Calculated properties

Within r2SCAN ΔSCF, a defect pair of interstitial H and an In-site vacancy in zincblende indium phosphide (charge -2, atom: P with 1 H at 1.42 Å and 3 In at 2.56 Å, 1.4 Å from the defect) (remark: such values missed their lab check, which had only other elements; one k-point can split like atoms by about 0.3 eV) is found to have an EB(P 2p) − EB(P 2p, perfect crystal) of 0.03 eV, an initial-state contribution to the P 2p core-level shift relative to the perfect crystal of -0.24 eV and a ΔEB(P 2p) due to final-state effects (vs. the pristine host) of 0.27 eV.